Computed values

crystal  theory  remark  result
Fm-3m NaBr(110) on P63/mmc WSe2(0001), fit 2  r²SCAN+rVV10 with HSE06 band edges  -  hole barrier from NaBr into WSe₂ -1.70 eV; electron barrier from WSe₂ into NaBr 2.23 eV
hexagonal CdSe(101̄0) deposited on SiC(100) [F4̄3m], fit 2  r²SCAN+rVV10 with HSE06 band edges  -  hole barrier from CdSe into SiC 0.252 eV; electron barrier from SiC into CdSe -0.514 eV
SrS₂(001) deposited on hexagonal MoTe₂(0001)  r²SCAN+rVV10 with HSE06 band edges  -  hole barrier from SrS₂ into MoTe₂ -1.10 eV; electron barrier from MoTe₂ into SrS₂ 0.0668 eV
KMgH₃(110) deposited on GaAs(110)  r²SCAN+rVV10 with HSE06 band edges  -  hole barrier from KMgH₃ into GaAs -2.18 eV; electron barrier from GaAs into KMgH₃ 0.134 eV
AlInAs₂(100) [zincblende (110)] deposited on CaS(100)  r²SCAN+rVV10 with HSE06 band edges  -  hole barrier from AlInAs₂ into CaS 1.47 eV; electron barrier from CaS into AlInAs₂ -0.528 eV
Pa-3 RuS2(100) on Fm-3m NiO(100)  r²SCAN+rVV10 with HSE06 band edges  -  hole barrier from RuS₂ into NiO -0.135 eV; electron barrier from NiO into RuS₂ -3.01 eV
P4mm PbTiO3(210) on Fd-3m Si(100), fit 2  r²SCAN+rVV10 with HSE06 band edges  -  hole barrier from PbTiO₃ into Si -1.72 eV; electron barrier from Si into PbTiO₃ 0.0251 eV
SrTa₂O₆(100) deposited on Ge(110)  r²SCAN+rVV10 with HSE06 band edges  -  hole barrier from SrTa₂O₆ into Ge -4.94 eV; electron barrier from Ge into SrTa₂O₆ -0.811 eV
Sb₂Te₃(0001) deposited on CdP₂(100)  r²SCAN+rVV10 with HSE06 band edges  -  hole barrier from Sb₂Te₃ into CdP₂ 0.206 eV; electron barrier from CdP₂ into Sb₂Te₃ -1.70 eV
Ba₃As₁₄(001) deposited on ferroelectric orthorhombic HfO₂(100)  r²SCAN+rVV10 with HSE06 band edges  -  hole barrier from Ba₃As₁₄ into HfO₂ 2.08 eV; electron barrier from HfO₂ into Ba₃As₁₄ -2.20 eV
P63/mmc BN(0001) on Pnma Ca2Sn(101)  r²SCAN+rVV10 with HSE06 band edges  -  hole barrier from BN into Ca₂Sn -4.12 eV; electron barrier from Ca₂Sn into BN 1.02 eV
CaB₂O₄(001) deposited on CaS(100)  r²SCAN+rVV10 with HSE06 band edges  -  hole barrier from CaB₂O₄ into CaS -2.17 eV; electron barrier from CaS into CaB₂O₄ 1.65 eV
Pnma SrSnO3(001) on P-3m1 Pr2O2S(01-11)  r²SCAN+rVV10 with HSE06 band edges  4f levels left out  hole barrier from SrSnO₃ into Pr₂O₂S -1.88 eV; electron barrier from Pr₂O₂S into SrSnO₃ -2.18 eV
Fm-3m Mg2Ge(111) on Fm-3m BaF2(111)  r²SCAN+rVV10 with HSE06 band edges  -  hole barrier from Mg₂Ge into BaF₂ 7.44 eV; electron barrier from BaF₂ into Mg₂Ge -0.973 eV
Pnma LaYO3(100) on F-43m CdS(110)  r²SCAN+rVV10 with HSE06 band edges  -  hole barrier from LaYO₃ into CdS -0.660 eV; electron barrier from CdS into LaYO₃ 3.59 eV
R-3 Zn2SiO4(21-31) on P63mc CdSe(10-10)  r²SCAN+rVV10 with HSE06 band edges  -  hole barrier from Zn₂SiO₄ into CdSe -1.63 eV; electron barrier from CdSe into Zn₂SiO₄ 1.76 eV